{"compound": "C6H6 on CO-precovered Rh(111) (7.9 CO/nm²)", "system": "1.01 nm² cell", "method": "rev-vdW-DF2", "net Bader charge on the adsorbate [e]": 0.23, "work function change on adsorption [eV]": -0.89, "highest harmonic wavenumber of the adsorbate [cm-1]": 3141}
{"compound": "Al(N(CH3)2)I on the Al-terminated Al3Ta(110) surface", "method": "rev-vdW-DF2", "net Bader charge on the adsorbate [e]": -0.39, "work function change on adsorption (one adsorbate per 1.4 nm²) [eV]": -0.17, "highest harmonic wavenumber of the adsorbate [cm-1]": 2975}